{"formula": "Zr₂AlSi₂", "sg": "Immm", "xc": "r2SCAN meta-GGA", "intensity reflection coefficient at 450 nm [%]": 50, "intensity reflection coefficient at 550 nm [%]": 51, "intensity reflection coefficient at 633 nm [%]": 54, "intensity reflection coefficient at 650 nm [%]": 54}
{"formula": "Sn₂Sb₂Te₅", "sg": "P3̄m1", "xc": "r2SCAN+rVV10", "elastic tensor component C11 [GPa]": 79.5, "elastic tensor component C12 [GPa]": 19.3, "elastic tensor component C13 [GPa]": 23.3, "elastic tensor component C33 [GPa]": 42.4, "elastic tensor component C44 [GPa]": 30.4, "elastic tensor component C14 [GPa]": -14.8}